Computed values

Compound  Symmetry  System  Theory  Work function [eV]
PtRu₃  Imm2  (1 0 0)-oriented surface, 5.4 Å thick layer  DFT-PBE  4.8